First-principles data

The (010) surface of Ca2Fe2Ge2N (space group C2/m) (3.9 Å film) was studied in r²SCAN+rVV10 (remark: doubtful: it includes the strain energy of another functional's geometry), where its surface energy σ equals 1.60 J/m2.